DFT results

Crystal; Case; Method; Remark; new C–Hf bond length in the product [Å]
HfOF2 in amorphous form; ligand transfer F* + AlCl(CH3)2 → CH3* + AlFCl(CH3), which hands CH3 to a top Hf atom (originally bonded to 6 F), periodic surface cell, 1.39 nm² in area; r2SCAN+rVV10; one site of one small amorphous model; 2.16